1. B-Ta2O5 in C2/c, #15, Pb-on-Ta substitution: HSE06 hybrid DFT nearest-neighbor Pb-O distance (charge state +1) 2.00 Å, off-center displacement of Pb (charge state +1) 0.31 Å, nearest-neighbor Pb-O distance (charge state 0) 2.06 Å, off-center displacement of Pb (charge state 0) 0.13 Å, nearest-neighbor Pb-O distance (charge state -1) 2.03 Å, off-center displacement of Pb (charge state -1) 0.02 Å
2. triclinic ordered Hf0.5Zr0.5O2 in P-1, #2, Pb-on-Zr substitution, ordered alloy: r2SCAN meta-GGA (remark: this charge state isn't settled) nearest-neighbor Pb-O distance (charge state +2) 2.10 Å, off-center displacement of Pb (charge state +2) 0.21 Å, nearest-neighbor Pb-O distance (charge state +1) 2.12 Å, off-center displacement of Pb (charge state +1) 0.11 Å
3. rutile TiO2 in P42/mnm, Pb on Ti's site: HSE06 hybrid DFT (remark: this charge state isn't settled) nearest-neighbor Pb-O distance (charge state +2) 2.08 Å, off-center displacement of Pb (charge state +2) 0.10 Å, nearest-neighbor Pb-O distance (charge state 0) 2.10 Å, off-center displacement of Pb (charge state 0) 0.00 Å, nearest-neighbor Pb-O distance (charge state -2) 2.25 Å, off-center displacement of Pb (charge state -2) 0.00 Å